Crystal, Space group, Case, Functional, Result
MoLa₂MgO₆, C2/m, "gold atom occupying a magnesium lattice site, sublattice concentration 1/4", BEEF-vdW, density of states within about 0.4 eV of the Fermi level 0.290 states/eV per atom; spin polarisation near the Fermi level 94.77 %; net spin moment of the cell 7 μB; largest spin moment on one atom 1.385 μB
TaTi2SnS8, C2/m, -, r²SCAN+D3(BJ), lattice constant a 23.80 Å; lattice constant b 3.464 Å; lattice constant c 6.177 Å
PdPtAg2O4, P2/m, -, DFT-r2SCAN, elastic Debye temperature 284.2 K
GaCoIrSc, F4̄3m, -, DFT-HSE06, density of states within about 0.4 eV of the Fermi level 0.161 states/eV per atom